Crystal & Space group & Theory & Result \\
\hline
As1 F7 Zn1 & Imma, orthorhombic & DFT (r2SCAN) & averaged Zn self-IFC 188 N/m; averaged As self-IFC 826 N/m; averaged F self-IFC 181 N/m \\
ordered Hf$_{0.25}$Zr$_{0.75}$O$_{2}$ & P1, triclinic & DFT (r2SCAN) & averaged Hf self-IFC 352 N/m; averaged Zr self-IFC 341 N/m; averaged O self-IFC 216 N/m \\
AgScP2O7 & P21/c & DFT (r2SCAN) & averaged Ag self-IFC 41 N/m; averaged Sc self-IFC 268 N/m; averaged P self-IFC 1005 N/m; averaged O self-IFC 359 N/m \\
calcium vanadium oxide (CaV$_{2}$O$_{4}$) & P2$_{1}$/c, monoclinic & r²SCAN+U & averaged Ca self-IFC 152 N/m; averaged V self-IFC 299 N/m; averaged O self-IFC 198 N/m \\
F5 K1 Na1 Nb1 O1 & P4/nmm, tetragonal & DFT (r2SCAN) & averaged K self-IFC 36 N/m; averaged Na self-IFC 61 N/m; averaged Nb self-IFC 703 N/m; averaged O self-IFC 286 N/m; averaged F self-IFC 120 N/m \\
manganese tin oxide (MnSnO$_{4}$) & I-4m2, tetragonal & r²SCAN+U & averaged Mn self-IFC 356 N/m; averaged Sn self-IFC 460 N/m; averaged O self-IFC 232 N/m \\
PbO2 & I41/amd & DFT (r2SCAN) & averaged Pb self-IFC 298 N/m; averaged O self-IFC 164 N/m \\
yttrium rhodium oxide (Y$_{3}$RhO$_{6}$) & R-3, rhombohedral & DFT (r2SCAN) & averaged Y self-IFC 248 N/m; averaged Rh self-IFC 435 N/m; averaged O self-IFC 182 N/m \\
Ag2 Ge1 Mn1 S4 & I-4, tetragonal & DFT (r2SCAN) & averaged Ag self-IFC 44 N/m; averaged Mn self-IFC 108 N/m; averaged Ge self-IFC 241 N/m; averaged S self-IFC 136 N/m \\
Mg2GaSbN4 & Pmn21 & DFT (r2SCAN) & averaged Mg self-IFC 184 N/m; averaged Ga self-IFC 272 N/m; averaged Sb self-IFC 491 N/m; averaged N self-IFC 263 N/m \\
calcite-type chromium orthoborate & - & r²SCAN+U & averaged Cr self-IFC 363 N/m; averaged B self-IFC 614 N/m; averaged O self-IFC 370 N/m \\
ruthenium iridium oxide (Ru$_{3}$IrO$_{8}$) & Immm, orthorhombic & DFT (r2SCAN) & averaged Ru self-IFC 480 N/m; averaged Ir self-IFC 636 N/m; averaged O self-IFC 271 N/m \\
ordered In$_{0.5}$Ga$_{0.5}$Sb & I-42d, tetragonal & r²SCAN+rVV10 & averaged In self-IFC 115 N/m; averaged Ga self-IFC 123 N/m; averaged Sb self-IFC 142 N/m \\
silver zinc gallium telluride (AgZn$_{2}$GaTe$_{4}$) & I-42m, tetragonal & r²SCAN+rVV10 & averaged Ag self-IFC 60 N/m; averaged Zn self-IFC 82 N/m; averaged Ga self-IFC 130 N/m; averaged Te self-IFC 124 N/m \\
RbInTe2 & I4/mcm & r²SCAN+rVV10 & averaged Rb self-IFC 29 N/m; averaged In self-IFC 110 N/m; averaged Te self-IFC 79 N/m \\
Sb2O(SO4)2 & P41212 & DFT (r2SCAN) & averaged Sb self-IFC 248 N/m; averaged S self-IFC 1186 N/m; averaged O self-IFC 331 N/m \\
cesium platinum selenide (Cs$_{2}$Pt$_{3}$Se$_{4}$) & Fmmm, orthorhombic & r²SCAN+rVV10 & averaged Cs self-IFC 26 N/m; averaged Pt self-IFC 191 N/m; averaged Se self-IFC 145 N/m \\
orthorhombic CoSe2 & Pnnm & DFT (r2SCAN) & averaged Co self-IFC 145 N/m; averaged Se self-IFC 139 N/m \\
magnesium chromium tungsten oxide (Mg$_{2}$CrWO$_{6}$) & P1, triclinic & r²SCAN+U & averaged Mg self-IFC 171 N/m; averaged Cr self-IFC 337 N/m; averaged W self-IFC 558 N/m; averaged O self-IFC 226 N/m \\
Cl10 K4 O1 Re2 & I4/mmm, tetragonal & r²SCAN+rVV10 & averaged K self-IFC 25 N/m; averaged Re self-IFC 396 N/m; averaged O self-IFC 314 N/m; averaged Cl self-IFC 86 N/m \\
B1 Bi1 Ni2 O10 P2 & P2$_{1}$/m, monoclinic & r²SCAN+U & averaged Bi self-IFC 215 N/m; averaged Ni self-IFC 167 N/m; averaged B self-IFC 473 N/m; averaged P self-IFC 1008 N/m; averaged O self-IFC 351 N/m \\
strontium copper iron oxide (Sr$_{3}$CuFe$_{2}$O$_{8}$) & Pmm2, orthorhombic & r²SCAN+U & averaged Sr self-IFC 105 N/m; averaged Cu self-IFC 263 N/m; averaged Fe self-IFC 297 N/m; averaged O self-IFC 130 N/m \\
B27 titanium monosilicide & - & DFT (r2SCAN) & averaged Ti self-IFC 192 N/m; averaged Si self-IFC 211 N/m \\
ordered Mg$_{0.8}$Zn$_{0.2}$O & C2/m, monoclinic & DFT (r2SCAN) & averaged Mg self-IFC 187 N/m; averaged Zn self-IFC 149 N/m; averaged O self-IFC 189 N/m \\